{"formula": "monoclinic HfO2(001) (aminated, bridging NH2: 3.8 nm⁻², bridging OH: 3.8 nm⁻²)", "case": "reaction O-H* + HfCl4 → O-HfCl3* + HCl at a full inhibitor layer of aniline (bound by aniline + NH2* → C6H6N* + NH3; 3.8 per nm²), less one molecule per cell,, lateral cell area: 1.06 nm²", "xc": "HSE06-D3(BJ)//r2SCAN+rVV10", "remark": "not checked against measurements; the slab has a lower form", "reaction energy (from the separated reactants to the separated products) [eV]": -0.83}